elementary step MoOCl* → MoCl* + O* on O-covered Mo(110) with 10.7 preadsorbed O atoms per nm², 1.12 nm² cell / RPBE//rev-vdW-DF2 (remark: the layer rearranges into a higher form than its reference, and a lower one may exist; the layer has a lower arrangement that the search missed; the barrier may be too high, as the path starts above the reactants' lowest state; the saddle has no imaginary mode on a rigid slab) / Ea from the adsorbed reactant 1.08 eV
(101) surface of α-cristobalite SiO2 with 4.9 Q³ silanols/nm², band of the rock of SiH2 bonded to two O (mixed with the bend of OH bonded to Si; one mode per cell) at the reacting site after the step O-SiH3* + H2O → O-SiH2(OH)* + H2 (earlier: SiH3(NiPr2) binds at O-H and loses NiPr2 as HNiPr2), 1.6 nm² cell / PBEsol (remark: not checked against measurements; the product may have lower forms; rough, from few k-points) / IR band intensity per simulation cell (sum over both field directions parallel to the surface) 110 km/mol
transition state in the aqueous cleavage of the Ti-O bond of Ti(OH)3-OTi(OH)3 (a cluster model of TiO2) by OH⁻, 3 further explicit waters, etchant at 1 mol/L, hydrolysis; at this point: Ti-O breaks / B3LYP-D4/C-PCM / interatomic distance r(Ti-O) for the bond to the departing group 2.800 Å / unsigned wavenumber of the imaginary mode 86 cm^-1
H interstitial near the HfO2–Si(001) interface, 0.3 Å into the Si from interface 1, the upper (001) face of Si against HfO2, bonded to 1 O at charge +1, bonded to 2 Hf at charge -1 / HSE06 (remark: one site in one model; one charge is only metastable; a lower state of another sort isn't counted; its depth differs with its charge; this method missed its lab check; includes rebonding) / mass-weighted structural difference between the equilibrium geometries in charge states 0 and -1 9.7 amu^½ Å
gas-phase dissociative electron attachment e⁻ + Hf(tBu)Cl3 → Hf(tBu)Cl2⁻ + Cl / ωB97M-V//ωB97X-D3(BJ) (remark: not checked against measurements) / thermodynamic threshold energy at 0 K 4.47 eV
bare Co(0001), Si atom (in ClSi; bonded to Cl, and to 3 Co of the surface) of reacted Si2Cl6 (split into Cl3Si2 (on Co) and 3 × Cl (on Co)), coverage 1.19 per nm² / PBEsol ΔSCF on r2SCAN+rVV10 geometries (remark: its lab check passed, but had no case like this; other products may be lower) / Si 2p3/2 core-electron binding energy (CEBE) from EF on a scale anchored to one measured line 100.08 eV
the second transition state in the aqueous cleavage of the Si-O bond of Si(OSi(OH)3)2(OH)-OSi(OH)3 (a cluster model of SiO2) by F⁻, 3 further explicit waters, etchant at 1 mol/L, associative path; at this point: Si-O breaks / ωB97M-V/SMD//B3LYP-D4 / Si–O(leaving group) Wiberg bond index 0.19 / IAO partial charge of the central Si 1.96 e / IAO partial charge of the leaving oxygen atom -1.06 e
polar orthorhombic Hf0.5Zr0.5O2 (space group 29) with a cation-site Ge fraction of 3.12%, stress-free, one quasi-random Zr16Hf15GeO64 cell / r2SCAN+rVV10 (remark: not checked against measurements) / bulk modulus K (VRH) 211 GPa / Hill average of the shear modulus, μH 109 GPa
Si-N bond breaking by H3PO4(aq) in SiCN modeled as a Si(NH2)3-N(CH3)SiH3 cluster, 3 further explicit waters, etchant at 1 mol/L, associative path / ωB97M-V/SMD//B3LYP-D4 (remark: this method missed its lab check) / ΔG(separated reactants → reactant complex) at 25 °C -13.4 kJ mol⁻¹ / ΔG‡(TS1) vs. separated reactants (Si–O formation + H transfer, 25 °C) 8.4 kJ mol⁻¹ / Gibbs energy change from the separated reactants to the first intermediate (adduct) at 25 °C -66.7 kJ mol⁻¹ / Gibbs energy ΔG at 25 °C of transition state 2 (2 hydrogen transfers) referenced to infinitely separated reactants -16.4 kJ mol⁻¹ / relative free energy at 25 °C of the adduct formed as the second intermediate, with the sum of the isolated reactants set to zero -34.6 kJ mol⁻¹ / ΔG‡ of TS3 (step with 2 H transfers) with respect to the separated reactants at 25 °C -24.4 kJ mol⁻¹
Ru(0001), with a quarter layer of O in hcp hollows (2×2), Ru atom (in C5H5Ru; bonded to 5 C, and to O and Ru of the surface) of the adsorbed product of the step RuCp2 → Ru(C5H5)* + C5H5*, coverage 0.99 per nm² / r2SCAN+rVV10 (remark: the product may have lower forms) / minimum Ru–C bond length 2.15 Å / maximum bond distance r_max(Ru–C) 2.22 Å / r(Ru_ads–O_surf) 1.98 Å / Ru–Ru(surface) bond distance 2.64 Å / height z (z = 0 at the top heavy atom of the adsorbate-free surface) 1.1 Å
amorphous In-Zn oxide (In:Zn = 5:1), O atom (bonded to 2 In and 2 Zn; 2.97 Å from the defect) at interstitial H (charge -1; as H on metal; nearest metals Zn at 1.6 Å, In at 1.9 Å, In at 2.9 Å, Zn at 3.1 Å and In at 3.5 Å) / LAK on r2SCAN geometries (remark: such values missed their lab check; a learned potential made the glass; usually not the lowest form at this charge; the sign means little, as η is near 1) / NQCC C_Q for ¹⁷O 1.76 MHz
4H-SiC (P63mc), La on Si's site, 4H polytype, quasi-cubic (k) Si site, charge -1, no free-carrier scattering, 1e20 defects/cm³, averaged over directions / HSE06 (partly with r2SCAN force constants) + T-matrix and Boltzmann transport (remark: the same calculation in r2SCAN missed its lab check on dopants that give free carriers; from a small supercell, whose images affect the defect strongly) / κL (300 K, defect mass perturbation only) 166 W/mK